DFT results

formula	functional	calculated density [g/cc]	energy relative to competing phases [meV atom⁻¹]
vacancy-ordered double perovskite Rb₂MoBr₆	r²SCAN+U+rVV10	4.34	3